{"formula": "B solute at the Σ7(21-30)[0001] STGB in hcp Ru", "case": "Γ = 1/0.61 atoms/nm²", "xc": "r²SCAN", "remark": "this method missed its lab check", "solute binding energy at the most stable site relative to an interstitial site in bulk Ru, negative if bound [eV]": -1.95}